{"compound": "trigonal HfPdTe₄", "space_group": "P3̄m1, trigonal", "system": "chlorine at the tellurium position (Cl_Te) (next to 3 Pd), site fraction 1/16", "method": "rVV10", "N(E) within ~0.4 eV of E_F [states/eV per atom]": 0.445}
{"compound": "4H-Ag", "space_group": "P6₃/mmc, hexagonal", "method": "GAM", "N(E) within ~0.4 eV of E_F [states/eV per atom]": 0.279}